DFT results

| crystal | space group | functional | volume [A^3/atom] |
|---|---|---|---|
| CrNbO3 | R-3c | PBEsol | 11.4 |